{"formula": "Ti₄Te₃SeH₄I₄", "sg": "R3m, No. 160", "xc": "SCAN+rVV10", "directional harmonic mean hole mass ⟨1/m_h*⟩⁻¹ [m_e]": 0.840}
{"formula": "thiourea (thiocarbamide) phase VI", "case": "under an applied pressure of 3 GPa", "xc": "r²SCAN+D3(BJ)", "directional harmonic mean hole mass ⟨1/m_h*⟩⁻¹ [m_e]": 1.610}
{"formula": "ordered Sc₀.₂Al₀.₈N", "sg": "Immm, No. 71", "xc": "DFT-r2SCAN", "directional harmonic mean hole mass ⟨1/m_h*⟩⁻¹ [m_e]": 0.504, "median optical excitation energy [eV]": 9.018}
{"formula": "MnNiS2O8", "sg": "P-3m1", "xc": "mTASK", "remark": "doubtful", "directional harmonic mean hole mass ⟨1/m_h*⟩⁻¹ [m_e]": 2.513}
{"formula": "Hf₂N₂Se", "sg": "P6₃/mmc, No. 194", "case": "-0.8% (0001) biaxial strain", "xc": "mBJ", "directional harmonic mean hole mass ⟨1/m_h*⟩⁻¹ [m_e]": 0.462}
{"formula": "Rb₂SCl₄Br₂", "sg": "I4/mmm, No. 139", "xc": "SCAN", "directional harmonic mean hole mass ⟨1/m_h*⟩⁻¹ [m_e]": 1.638}
{"formula": "Ba₂LuBiO₆", "sg": "C2/m, No. 12", "xc": "BEEF-vdW", "remark": "doubtful", "directional harmonic mean hole mass ⟨1/m_h*⟩⁻¹ [m_e]": 1.263}
{"formula": "La₂NTeF", "sg": "C2/m, No. 12", "case": "in the La₂NSeF lattice", "xc": "DFT-PBEsol", "remark": "doubtful", "directional harmonic mean hole mass ⟨1/m_h*⟩⁻¹ [m_e]": 0.673}
{"formula": "V2CoIrSi2", "sg": "P-4m2", "xc": "DFT-r2SCAN", "directional harmonic mean hole mass ⟨1/m_h*⟩⁻¹ [m_e]": 0.561}
{"formula": "high-temperature copper cyanide", "case": "in the AgCN lattice", "xc": "r²SCAN+D3(BJ)", "directional harmonic mean hole mass ⟨1/m_h*⟩⁻¹ [m_e]": 2.791, "Voigt–Reuss–Hill shear modulus [GPa]": 9.12, "E_Hill [GPa]": 18.41, "elastic stiffness coefficient c11 [GPa]": 2.68, "elastic stiffness coefficient c12 [GPa]": -1.50}
{"formula": "ZnSnSSe", "sg": "P6₃mc, No. 186", "case": "+1% biaxial (0001) strain at constant perpendicular cell length", "xc": "GLLB-SC", "directional harmonic mean hole mass ⟨1/m_h*⟩⁻¹ [m_e]": 0.685}
{"formula": "arsenious sulfide (As₂S₃)", "sg": "P2₁/m, No. 11", "xc": "SOGGA11", "directional harmonic mean hole mass ⟨1/m_h*⟩⁻¹ [m_e]": 0.416, "median optical excitation energy [eV]": 2.253}
{"formula": "Ca₃Al₃Ge₂NbO₁₄", "sg": "P321, No. 150", "case": "in the Ca₃Al₃Si₂NbO₁₄ lattice", "xc": "DFT-r2SCAN", "remark": "doubtful", "directional harmonic mean hole mass ⟨1/m_h*⟩⁻¹ [m_e]": 2.568}
{"formula": "ordered Hf₀.₇₅Zr₀.₂₅O₂", "sg": "P1̄, No. 2", "xc": "DFT-PBEsol", "directional harmonic mean hole mass ⟨1/m_h*⟩⁻¹ [m_e]": 1.029, "energy per atom referenced to the Pm atomic arrangement [meV per atom]": -0.135}
{"formula": "Ga2Al3PAs4", "sg": "Imm2", "xc": "DFT-PBEsol", "directional harmonic mean hole mass ⟨1/m_h*⟩⁻¹ [m_e]": 0.204}
{"formula": "Ag2TiS3", "sg": "Cmc21", "xc": "MS-B86bl", "directional harmonic mean hole mass ⟨1/m_h*⟩⁻¹ [m_e]": 0.691}
{"formula": "CClN", "sg": "I4mm, No. 107", "xc": "r²SCAN+D3(BJ)", "remark": "doubtful", "directional harmonic mean hole mass ⟨1/m_h*⟩⁻¹ [m_e]": 1.678}
{"formula": "CH₇N₇O₄", "sg": "Pc, No. 7", "case": "-2% (001) biaxial strain", "xc": "DFT (LDA)", "remark": "doubtful", "directional harmonic mean hole mass ⟨1/m_h*⟩⁻¹ [m_e]": 3.818}
{"formula": "Mg3Zn3S5Se", "sg": "P1", "xc": "DFT-r2SCAN", "directional harmonic mean hole mass ⟨1/m_h*⟩⁻¹ [m_e]": 0.576}
{"formula": "TiSn₃O₈", "sg": "Immm, No. 71", "case": "+1% (001) biaxial strain", "xc": "DFT-r2SCAN", "directional harmonic mean hole mass ⟨1/m_h*⟩⁻¹ [m_e]": 1.577, "strain energy E_s [meV per atom]": 3.675, "average in-plane stress (tensile positive) [GPa]": 5.367}
{"formula": "Ag2CO3", "sg": "P21/m", "case": "+1% uniaxial strain along [001]", "xc": "DFT-PBEsol", "remark": "doubtful: it relaxed to a cell whose proportions differ from the given one's by over 8%", "directional harmonic mean hole mass ⟨1/m_h*⟩⁻¹ [m_e]": 1.064, "strain energy E_s [meV per atom]": 0.094, "uniaxial stress (+ tensile, − compressive) [GPa]": 0.340}
{"formula": "Sr₃Bi₂Se₆", "sg": "R3̄m, No. 166", "case": "uniaxial strain ∥ [11̄00]: -2.4%", "xc": "rev-vdW-DF2", "directional harmonic mean hole mass ⟨1/m_h*⟩⁻¹ [m_e]": 0.568, "strain energy E_s [meV per atom]": 3.106, "uniaxial stress (+ tensile, − compressive) [GPa]": -1.347}
{"formula": "HgCd₂SSe₂", "sg": "Cm, No. 8", "xc": "DFT-r2SCAN", "directional harmonic mean hole mass ⟨1/m_h*⟩⁻¹ [m_e]": 0.174, "Voigt–Reuss–Hill shear modulus [GPa]": 15.21, "E_Hill [GPa]": 41.70, "Poisson's ratio (Voigt–Reuss–Hill average)": 0.371, "longitudinal wave velocity of the polycrystalline aggregate [km/s]": 3.481}
{"formula": "MgNa2SnS4", "sg": "P-42m", "case": "on the lattice of MgAg2SnS4", "xc": "rSCAN", "remark": "doubtful", "directional harmonic mean hole mass ⟨1/m_h*⟩⁻¹ [m_e]": 2.325}